Calculations on the band of the bend of OH bonded to Si (mixed with the Si-O stretch of OH bonded to Si; motion of the slab's own bonds; the lower in wavenumber of 2 such; 4 modes per cell) at the reacting site after the step O-H* + HfCp2Cl2 → O-Hf(C5H5)2Cl* + HCl on α-cristobalite SiO2(101) with 4.9 single silanols per nm² (1.6 nm² cell) with r²SCAN+rVV10 (remark: not checked against measurements; the product may have lower forms) yield a surface-normal component of the infrared intensity per cell of 130 km/mol.